First-principles data

diamond cubic Si (Fd-3m), interstitial Tc, charge 0, spin 1/2, about D2d symmetry, nucleus: Si with 4 Si at 2.35 to 2.36 Å, 8.17 Å from the atom with the most spin, mean of 8 alike
functional: HSE06 hybrid DFT
remark: sensitive to the k-mesh; the isotropic part lacks core polarization
A_iso(²⁹Si): -3.09 MHz
b(²⁹Si) (A∥ = a + 2b): -0.28 MHz

4H-SiC, O_i, 4H polytype, charge -1, spin 1/2, about Cs symmetry, nucleus: Si with 4 C at 1.87 to 1.89 Å, 2.73 Å from the atom with the most spin, mean of 2 alike
functional: r²SCAN on HSE06 geometries
remark: this charge is never the stable one; probably depends on the cell's size; rough, as it's sensitive to the k-mesh; the isotropic part lacks core polarization
A_iso(²⁹Si): -17.0 MHz
b(²⁹Si) (A∥ = a + 2b): -1.62 MHz

β-Si3N4, C_i, charge -1, spin 1/2, about Cs symmetry, nucleus: Si with 5 N at 1.76 to 1.94 Å, 1.9 Å from the atom with the most spin
functional: PBEsol on HSE06 geometries
remark: the isotropic part lacks core polarization
A_iso(²⁹Si): 23.2 MHz
b(²⁹Si) (A∥ = a + 2b): 0.27 MHz

alpha-quartz SiO2 (No. 154), Ag_Si, charge 0, spin 1/2, about C2 symmetry, nucleus: Si with 4 O at 1.61 to 1.65 Å, 1.65 Å from the atom with the most spin, mean of 2 alike
functional: HSE06 hybrid DFT
remark: HSE06, which gave the structure, may spread the hole too far; the isotropic part lacks core polarization
A_iso(²⁹Si): 19.8 MHz
b(²⁹Si) (A∥ = a + 2b): -1.62 MHz